At the r2SCAN + a Boltzmann size-effect model level, θ-CuGa2 ((101) surface orientation, [010] transport direction, no grain boundaries, purely diffuse surface scattering) (remark: not checked against measurements; its bulk resistivity comes from a calculation that missed its lab check) shows an electrical resistivity as a 5 nm thin film at 295 K of 12.5 μΩ·cm, an electrical resistivity as a 10 nm thin film at 295 K of 9.54 μΩ·cm and an electrical resistivity as a 20 nm thin film at 295 K of 7.94 μΩ·cm. At the r2SCAN + a Boltzmann size-effect model level, L10 TiGa (single-crystalline, (110) top surface, in-plane current with I ⟂ [001], specularity parameter p = 0 at all surfaces) (remark: not checked against measurements; its bulk resistivity comes from a calculation that missed its lab check) shows an electrical resistivity as a 5 nm thin film at 295 K of 24.7 μΩ·cm, an electrical resistivity as a 10 nm thin film at 295 K of 18.4 μΩ·cm and an electrical resistivity as a 20 nm thin film at 295 K of 15.0 μΩ·cm.